First-principles data

When K4MoCO6 (space group C2) is calculated with r2SCAN, the net magnetization is 0.17 μB/atom.

When CoCu2Ag3In6 (space group P2/m) is calculated with PBE, the DOS within ~0.4 eV of EF is 0.435 states/eV per atom.